First-principles data

formula & symmetry & case & theory & calculated band-gap energy [eV] \\
\hline
Na2MgGeTe4 & I-42m & - & HISS & 1.28 \\
C15 NbCr2 & Fd-3m & +0.8% uniaxial strain along [001] & DFT-PBEsol & 0.00 \\
La2Ag3Si & Pmm2 & at the lattice parameters of La2Pt3Si & hybrid DFT (HSE06) & 0.00 \\
CuAl3P2Se2 & P-4m2 & biaxially strained by -1% in the (001) plane & hybrid DFT (HSE06) & 1.95 \\
K2CdZrO4 & I-4 & at the lattice parameters of K2CdTiO4 & hybrid DFT (HSE06) & 4.32 \\
Hf4ZrTiN4 & P2/m & - & HSE12+SOC & 0.00 \\
Sr6AsN & C2/m & -3% uniaxial strain along [100] & hybrid DFT (HSE06) & 0.00 \\
magnesium cyanamide & P63/mmc & shear strain of +0.75% between the [1-100] and [11-20] directions & DFT (LDA) & 3.48 \\